DFT (r2SCAN) predicts that an O atom (bonded to 1 In, 1 Ga and 2 Zn; 2.57 Å from the defect) at an O vacancy holding one H (charge -1; as H on metal; the missing O was bonded to 2 In and 2 Zn; nearest metals In at 1.7 Å, In at 2.0 Å, Zn at 2.3 Å, Zn at 2.9 Å and Ga at 3.6 Å) in In-Ga-Zn oxide (amorphous, 5:1:3 metal atomic ratio) (remark: such values missed their lab check; a learned potential made the glass; it may ionize in a larger cell; metals trap two of the electrons, and in HSE06 such forms are almost never as stable as charge +1) has a ¹⁷O quadrupole coupling constant (C_Q) of -1.42 MHz and an asymmetry parameter of the nuclear quadrupole interaction of 0.87.
LAK ΔSCF on r2SCAN geometries gives an In atom (neighbours O at 2.06, 2.10, 2.16, 2.16 and 2.31 Å; nearest metal In at 3.13 Å; 2.87 Å from the defect) at interstitial H (charge +1; as a hydroxyl; nearest metals In at 2.6 Å, In at 2.7 Å, In at 2.8 Å, In at 2.9 Å and In at 2.9 Å) in In<sub>2</sub>O<sub>3</sub> in the amorphous state (remark: not checked against measurements; a learned potential made the glass; without the cell's charged background, about 0.2 eV higher per unit of positive charge) an In 3d core-level shift (CLS) from the mean In binding energy in the pristine film of 0.26 eV.